formula & system & functional & remark & intensity-weighted mean harmonic frequency [cm⁻¹] \\
\hline
α-cristobalite SiO2(101) with 4.9 NH2 per nm² & band of the Si-N stretch of NH2 bonded to Hf and Si (2 modes per cell) at the reacting site after the step N-H* + HfCl4 → N-HfCl3* + HCl, 1.6 nm² cell & HSE06-D3(BJ) & such values missed their lab check in r2SCAN+rVV10; one of several forms of this termination; the product may have lower forms & 836 \\